| crystal | symmetry | system | theory | remark | result |
|---|---|---|---|---|---|
| SiO2 on Si(001) (model 3) | - | O atom (bonded to 2 Si at 1.61 to 1.67 Å with an angle of 134°; 3.0 Å from the defect's centre; 1.4 Å into the amorphous SiO2 from the interface) at a Si dangling bond (backed by three Si, a centre of the Pb family) with B in place of the Si (charge -1; spin moment 1 μB; 1.1 Å into the Si from the interface) in a stack | r2SCAN ΔSCF on HSE06 geometries | atoms' shifts narrowly missed their lab check; one small model of the interface; the mean of any spin-split line | core-level O 1s binding-energy shift (relative to the same atom without the defect) -0.61 eV |
| 0.25 ML O(hcp)/Ru(0001)-(2×2) | - | C atom (bonded to 3 H and N; C-N 1.42 Å; one of 2 alike) of intact adsorbed ZrCp(NMe2)3, 0.99 nm⁻² coverage | PBEsol ΔSCF on r2SCAN+rVV10 geometries | not checked against measurements | core-level C 1s binding-energy shift (relative to C bonded to 3 H and N in gaseous ZrCp(NMe2)3, after adding the adsorbate-free surface's work function) -0.52 eV |
| amorphous Ga-Zn oxide (Ga:Zn = 1:1) | - | Ga atom (with a share of the trapped electrons; neighbours O at 1.89, 1.89 and 1.90 Å; nearest metal Zn at 2.51 Å; 3.22 Å from the defect) at interstitial H (charge -1; as a hydroxyl; nearest metals Zn at 2.5 Å, Ga at 2.5 Å, Zn at 2.5 Å, Ga at 2.6 Å and Ga at 3.0 Å) | r²SCAN | such values missed their lab check; a learned potential made the glass; metals trap two of the electrons; includes a lasting rearrangement of the glass | quadrupole coupling C_Q of ⁷¹Ga -12.6 MHz; field-gradient asymmetry η 0.48 |
| LiIr3 | Imm2, #44 | (010) single crystal, in-plane transport perpendicular to [100], fully diffuse surface scattering (p = 0) | r2SCAN + a Boltzmann size-effect model | not checked against measurements; its bulk resistivity comes from a calculation that missed its lab check | thin-film resistivity at 295 K (5 nm thick) 22.8 μΩ cm; thin-film resistivity at 295 K (10 nm thick) 20.2 μΩ cm; thin-film resistivity at 295 K (20 nm thick) 18.7 μΩ cm |
| Si–N bond cleavage by aqueous OH⁻ in the silicon nitride cluster model Si(OH)3-NHSiH3 | - | with 2 extra explicit water molecules and 1 M etchant, via an associative route | LC-ωPBE-D3(BJ)/SMD//B3LYP-D4 | this method missed its lab check | Gibbs energy of the reactant complex relative to the separated reactants (25 °C) -16.0 kJ/mol; Gibbs energy of the first transition state relative to the separated reactants (Si-O forms, 25 °C) 37.1 kJ/mol; Gibbs energy of the first intermediate relative to the separated reactants (adduct, 25 °C) 7.2 kJ/mol; Gibbs energy of the second transition state relative to the separated reactants (H transfer, 25 °C) 35.2 kJ/mol; Gibbs energy of the second intermediate relative to the separated reactants (adduct, 25 °C) 34.5 kJ/mol; Gibbs energy of the product complex relative to the separated reactants (25 °C) -40.3 kJ/mol |
| a-Si2N2O with surface densities of 1.7 NH2, 3.4 OH and 3.4 NH per nm² | - | recoil ejection of Si(OH) from the surface, Si at z_top − 2.26 Å (z_top = highest atom), Si(OH) kicked as one unit along the outward normal, bonded to the surface via 1 Si-O and 2 Si-N, A = 1.18 nm², T = 0 K | r²SCAN | a learned potential made the glass | mean Bader charge of the N bonded to it (before the kick) -1.99 e; mean Bader charge of the O bonded to it (before the kick) -1.63 e |
| α-cristobalite SiO2(101) surface with 4.9 single silanol groups per nm² | - | band of the rock of CH2 bonded to C and N (mixed with the rock of CH3 bonded to C; the lower in wavenumber of 2 such; 2 modes per cell) at the reacting site after the step O-SiMe3* + SiH2(NEt2)2 → O-SiH2(NEt2)* + SiMe3(NEt2) (earlier: SiMe3(NMe2) binds at O-H and loses NMe2 as HNMe2), A_cell = 1.6 nm² | r2SCAN+rVV10 | such values missed their lab check in r2SCAN+rVV10; the product may have lower forms | harmonic wavenumber of the band's lowest mode 783 cm-1; harmonic wavenumber of the band's highest mode 790 cm-1 |
| corundum (aluminum oxide) | - | C_{Al}–Mg_{Al} complex, charge +2, spin 1, about C1 symmetry, nucleus: O with 2 Al at 1.85 to 1.90 Å and 1 Mg at 1.97 Å, with the most spin | r2SCAN on HSE06 geometries | - | quadrupole coupling eQVzz/h of ¹⁷O -12.2 MHz; net spin on the atom (in its Voronoi cell) 0.742 electrons |
| a Ga vacancy with added 3 H near the interface of amorphous Al2O3 on amorphous InGaZnO4 | - | 2.2 Å into the amorphous InGaZnO4 from interface 1 | HSE06 | one site in one model; an unsure charge correction; the passivant doesn't stay bonded at the defect; the defect moves or rebonds away from this site; its depth differs with its charge; not checked against measurements | binding energy (positive if bound) relative to 3 free H atoms (Fermi level at the CBM of amorphous InGaZnO4) 10.74 eV |
| cobalt monosilicide | P2_13, #198 | freestanding 1.75 nm thick membrane with (100) surface orientation, made, 32 atomic layers, Co/Si termination on both surfaces, each cut 0.87 Å above the next Co/Si layer, ordered N adlayer on the top surface at 5.2 atoms/nm², T = 300 K, transport along the higher-conductance in-plane <100> direction | PBEsol on rescaled r2SCAN geometries | not checked against measurements; functionals differ widely on its moments | ballistic conductance per width (Fermi level shifted by -0.2 eV) 4.93 G₀/nm; ballistic conductance per width (Fermi level shifted by -0.1 eV) 4.11 G₀/nm; ballistic conductance per width (Fermi level shifted by +0.1 eV) 3.95 G₀/nm; ballistic conductance per width (Fermi level shifted by +0.2 eV) 3.98 G₀/nm |
| luzonite-type Ga0.75Al0.25As | - | point defect Pt_{Al}, ordered phase of the alloy | HSE06 | a lower state may be missing | emission width at 300 K (electron capture at charge 0) 0.23 eV |
| amorphous SiO2 capped with amorphous Al2O3 | - | Si atom (bonded to 4 O at 1.59 to 1.64 Å; bonded to the added O; 1.8 Å into the amorphous SiO2 from the interface) at interstitial O (charge 0; 0.4 Å into the amorphous SiO2 from the interface) in a stack | PBEsol ΔSCF on HSE06 geometries | atoms' shifts narrowly missed their lab check; one small model of the interface; includes a wider rearrangement of the stack; atoms move off their sites; a lower structure may be missing; the frozen core made Si's shifts 12% too large in test molecules | core-level Si 2p binding-energy shift (relative to the mean line inside the amorphous SiO2 without the defect) -0.41 eV; initial-state part of the Si 2p shift (relative to the mean line inside the amorphous SiO2 without the defect) -0.27 eV; final-state (screening) part of the Si 2p shift (relative to the mean line inside the amorphous SiO2 without the defect) -0.14 eV |